First-principles data

According to r2SCAN meta-GGA, the Al-substituted Σ27 (1 $\bar{4}$ 1)/($\bar{1}$1 $\bar{4}$ 5) asymmetric boundary (Ru site, θ = 35.4°) of CsCl-type RuAl (lowest-energy candidate structure, antisites per unit area: 3.53 nm⁻²) (remark: not checked against measurements) has a segregation energy averaged over the antisite atoms (from a substitutional site in bulk RuAl, negative = favourable) of -0.97 eV.